DFT results

Calculations on Zn substituting for Ag in Cr2AgS4 (I41/amd) (1 in 4) with DFT-r2SCAN yield a density of electronic states g(E) within roughly 0.4 eV on either side of the Fermi level of 0.354 states/eV per atom, a spin polarization ratio near the Fermi energy of 65.57 %, a cell spin magnetic moment of 21.24 μ_B and a largest local spin magnetic moment μ_spin of 2.846 μ_B. Calculations on Zr2CuP (Amm2, #38) with mTASK yield a density of electronic states g(E) within roughly 0.4 eV on either side of the Fermi level of 0.507 states/eV per atom.